Computed values

Formula, Space group, Theory, Main component Vzz of the EFG tensor at Cl [×10²¹ V/m²], Electric field gradient asymmetry η at the chlorine nucleus, Size of the Cl NMR quadrupolar coupling CQ [MHz], Highest zero-field quadrupole resonance frequency of the Cl nuclei [MHz]
Br2Cl2CuK2, "Fmmm, no. 69", r2SCAN+U+rVV10, 12.6, 0.36, 24.8, 12.7